Calculated properties

Task: estimate the HSE06-D3//r2SCAN+rVV10 result for NH2 on alpha-Al2O3(0001) bearing 5.1 singly coordinated OH and 5.1 bridging OH per nm² (coverage 0.73 per nm², reacted: NH3 (with H from the surface, unbound)) (remark: not checked against measurements; other products may be lower).
Answer: reactive adsorption energy from the gas (negative if exothermic) -1.52 eV

Q: What does HSE06 on r2SCAN geometries give for an O atom (bonded to 3 Ga; 2.86 Å from the defect) (the lower in coupling of 2 such) at interstitial H (charge +1; as a hydroxyl; nearest metals Ga at 2.3 Å, Ga at 2.4 Å, Ga at 2.4 Å, Ga at 2.5 Å and Ga at 2.9 Å) in Ga2O3 with an amorphous structure (remark: such values missed their lab check; a learned potential made the glass)?
A: The ¹⁷O quadrupolar coupling constant C_Q is 5.39 MHz.

Q: What does LAK on r2SCAN geometries give for an O atom (bonded to 4 In; 2.41 Å from the defect) at an O vacancy holding one H (charge +1; as H on metal; the missing O was bonded to 4 In; nearest metals In at 2.0 Å, In at 2.3 Å, In at 2.4 Å, In at 2.5 Å and In at 3.3 Å) in amorphous In-Ga oxide (In:Ga = 2:1) (remark: such values missed their lab check; a learned potential made the glass; includes a lasting rearrangement of the glass)?
A: The ¹⁷O quadrupolar coupling constant C_Q is 2.06 MHz.

Q: What does LAK on r2SCAN geometries give for a Zn atom (bonded to 4 O; 4.00 Å from the defect) at interstitial H (charge -1; as H on metal; nearest metals Zn at 1.6 Å, Zn at 1.7 Å, In at 2.9 Å, In at 2.9 Å and Zn at 3.0 Å) in non-crystalline In–Ga–Zn oxide with [In]:[Ga]:[Zn] = 1:1:4 (remark: such values missed their lab check; a learned potential made the glass; usually not the lowest form at this charge)?
A: The ⁶⁷Zn quadrupolar coupling constant C_Q is 44.0 MHz.

Task: estimate the RPBE//rev-vdW-DF2 result for the reaction AlCl3* → AlCl2* + Cl* on Al-terminated Al3Ti(110) precovered with 8.6 Br per nm² (1.4 nm² cell) (remark: the surface itself rearranges; the layer has a lower arrangement that the search missed; the layer rearranges into a higher form than its reference, and a lower one may exist; may include a further rebuilding of the surface; only an estimate, as no saddle converged).
Answer: activation energy from the adsorbed reactant 1.49 eV

Q: What does DFT-HSE06 give for H interstitial near the amorphous Al2O3/amorphous Si3N4 interface (2.4 Å from interface 2 in a-Si3N4, bonded to 1 N for q = +1 and to 1 Si for q = -1, E_F at the VBM of a-Si3N4, relative to H2 molecules) (remark: one site in one model; its depth differs with its charge; not checked against measurements)?
A: The formation energy, charge state +1 is -3.14 eV.

Task: estimate the DFT-HSE06 result for an Al–Al defect pair (Al_Ge–Al_Ge) in α-quartz GeO2 (ground-state configuration in each charge state) (remark: not checked against measurements).
Answer: ΔV_rel (q = -1, E_F = E_V) 11.0 Å³ and defect relaxation volume in charge state -1 at E_F = E_CBM 2.0 Å³

Q: What does DFT-HSE06 give for the B vacancy (V_B) in hexagonal BN (spin-polarized, total moment 2 μB at charge state -1 and 1 μB at charge state -2) (remark: such energies were too low in their lab check)?
A: The vertical emission energy for radiative capture of an electron by the defect in charge state -1 is 0.76 eV, the vertical absorption energy for exciting an electron from the defect at charge -2 to the conduction band is 3.03 eV, the vertical emission energy for radiative capture of a hole by the defect in charge state -2 is 2.51 eV and the vertical photoionization energy for hole emission from charge state -1 is 4.78 eV.

Q: What does DFT-HSE06 give for O interstitial near the amorphous Al2O3/amorphous SiO2 interface (at a depth of 0.1 Å in amorphous SiO2 from interface 2, bonded to 1 Al + 1 O for q = +1 and to 3 Al for q = -2) (remark: one site in one model; shallow levels aren't counted)?
A: The thermodynamically stable charge state with E_F at the valence band maximum of amorphous Al2O3 is 1 e and the equilibrium charge state at E_F = E_C in a-Al2O3 is -2 e.

Task: estimate the RPBE result for the zinc telluride ZnTe (F-43m) ([110] tensile deformation with full transverse and shear relaxation) (remark: not checked against measurements).
Answer: critical engineering strain ε_c at peak tensile stress 25 %

Q: What does PBEsol on r2SCAN geometries give for B on Ta's site in amorphous TaB2 (mean over sites) (remark: not checked against measurements; a learned potential made the glass)?
A: The E_sub (vs. bulk B and bulk Ta) is 3.20 eV.

Task: estimate the RPBE//rev-vdW-DF2 result for the reaction N2H4* → 2 NH2* on Ir(211) precovered with 1.6 (MeCp) per nm² (A = 1.82 nm²) (remark: any barrier to entering the layer is left out).
Answer: transition-state energy referenced to the vapour-phase reactant -0.62 eV

Task: estimate the r2SCAN+rVV10//rev-vdW-DF2 result for the Langmuir–Hinshelwood step AlF(a) + H(a) → Al(a) + HF(a) on the (111) face of Pt (remark: the same calculation in rev-vdW-DF2 missed its lab check; no saddle, and the path may rise further; the top lies below the separated reactants or products).
Answer: ΔE_max of the proposed path vs. separately adsorbed reactants 2.51 eV

Task: estimate the DFT-r2SCAN result for a Zn atom (bonded to 4 O; 3.95 Å from the defect) at interstitial H (charge -1; as H on metal; nearest metals Zn at 1.7 Å, Ga at 1.8 Å, In at 2.6 Å, Ga at 3.0 Å and Zn at 3.0 Å) in non-crystalline In–Ga–Zn oxide with [In]:[Ga]:[Zn] = 2:1:3 (remark: not checked against measurements; a learned potential made the glass; usually not the lowest form at this charge; without the cell's charged background, about 0.2 eV higher per unit of positive charge; with the core hole its sign may differ).
Answer: ΔE_B(Zn 1s, initial state) with respect to the pristine-film Zn average -0.20 eV and ΔE_B(Zn 1s, initial state) with respect to the same site in the defect-free cell -0.14 eV

Q: What does HSE06 on r2SCAN geometries give for an O atom (bonded to 2 Ga and 1 Zn; to 2 Ga and 2 Zn without the defect; 2.56 Å from the defect) at an O vacancy (charge 0; the missing O was bonded to 3 Ga; nearest metals Ga at 1.4 Å, Ga at 1.5 Å, Ga at 2.8 Å, Ga at 3.4 Å and Ga at 3.6 Å) in amorphous Ga-Zn-O with Ga:Zn = 2:1 (remark: such values missed their lab check; a learned potential made the glass; includes a lasting rearrangement of the glass)?
A: The ¹⁷O quadrupolar coupling constant C_Q is 3.38 MHz.

Task: estimate the DFT-r2SCAN result for Ni solute at the coincidence interface between Ru(0001) and Ti(0001) (Γ = 1/1.01 atoms/nm², 16:13 interface supercell, twisted by 13.9°, Ti lattice strained 2.2% and 2.2%) (remark: this method missed its lab check; an idealized interface, with no sites tried inside the Ti; the conductor would break within itself first).
Answer: ΔW_sep per solute atom (Rice-Wang), solute on the Ru fracture surface, negative for embrittlement 0.19 eV and change in work of separation per unit area (solute on the Ru fracture surface) 0.03 J/m^2

Q: What does DFT-HSE06 give for Si dangling bond back-bonded to two Si and one O near the HfO2/Si(001) interface (0.4 Å into the Si from interface 1, the upper (001) face of Si against HfO2, total charge 0, reaction: Si-H + H′2 → Si-H′ + HH′) (remark: one path at one site in one model; this method missed its lab check)?
A: The forward energy barrier is 2.06 eV.

Task: estimate the HSE06 on r2SCAN geometries result for interstitial Sb in amorphous La2O3 (charge +1, Fermi level at the gap centre, ⟨lowest-energy site⟩ averaged over the simulation cells) (remark: not checked against measurements; a learned potential made the glass; the glass settled further in some cells; this method may prefer other sites).
Answer: solution energy relative to a free antimony atom -2.36 eV

Task: estimate the RPBE on r2SCAN geometries result for germanium impurity atoms dissolved in AuAl2 intermetallic (Fm-3m) (rich limits from the elemental reference phases or the onset of spontaneous vacancy formation, neglecting secondary compound phases) (remark: the same calculation in r2SCAN missed its lab check).
Answer: Au-rich equilibrium activation enthalpy of diffusion via V_Al, with its most stable site as the zero of energy 1.47 eV and activation energy for Al-vacancy-mediated diffusion at equilibrium under Al-rich conditions, referenced to the most stable site 2.76 eV

Q: What does RPBE//rev-vdW-DF2 give for BHOC(CH3)(CHC(CH3)(O)) adsorbed on Rh(100) (remark: the same calculation in rev-vdW-DF2 missed its lab check; a bond is so stretched that an adsorbate may be little more than its pieces; some starts fell apart, so it may be short-lived)?
A: The ΔE_form (ref. BH3(g), H2O(g), CH4(g), H2(g)) is 4.55 eV.

Task: estimate the RPBE on rescaled PBEsol geometries result for Ni (Fm-3m) (remark: not checked against measurements).
Answer: bulk Sharvin conductance per unit area in the [100] direction at 300 K 1.76 ×10¹⁵ S/m²

Task: estimate the DFT-r2SCAN result for a Zn atom (bonded to 4 O; 2.77 Å from the defect) at interstitial H (charge -1; as a hydroxyl; nearest metals Zn at 2.5 Å, Zn at 2.6 Å, Zn at 2.7 Å, Zn at 2.8 Å and Zn at 2.9 Å) in amorphous In-Zn-O with In:Zn = 1:2 (remark: such values missed their lab check; a learned potential made the glass; it may ionize in a larger cell; metals trap two of the electrons, and in HSE06 such forms are almost never as stable as charge +1; includes a lasting rearrangement of the glass).
Answer: ⁶⁷Zn quadrupolar coupling constant C_Q 14.5 MHz and quadrupole asymmetry parameter η 0.44

Q: What does binary-encounter-Bethe (BEB) theory on G0W0 levels//ωB97X-D3(BJ) give for gaseous CoCl(tmeda) (name: chloro(tetramethylethylenediamine)cobalt) (remark: not checked against measurements)?
A: The total electron impact ionisation cross-section at 8 eV is 0.545 Å², the total electron impact ionisation cross-section at 10 eV is 1.43 Å², the total electron impact ionisation cross-section at 12 eV is 2.98 Å², the total electron impact ionisation cross-section at 15 eV is 5.73 Å², the total electron impact ionisation cross-section at 20 eV is 11.8 Å² and the total electron impact ionisation cross-section at 30 eV is 21.1 Å².

Q: What does r2SCAN on HSE06 geometries give for a Mg–vacancy defect pair (Mg_Hf–V_O) in ferroelectric orthorhombic HfO2 (charge +1, spin 1/2, on the O site with 3 Hf at a mean 2.10 Å, about C1 symmetry, nucleus: Mg with 6 O at 2.05 to 2.27 Å, part of the defect, 2.24 Å from the atom with the most spin) (remark: this charge is never the stable one; the electron may be partly the host's own; the isotropic part lacks core polarization)?
A: The A_iso(²⁵Mg) is 1.55 MHz and the axial component b of the ²⁵Mg hyperfine tensor (A_∥ = A_iso + 2b) is -0.23 MHz.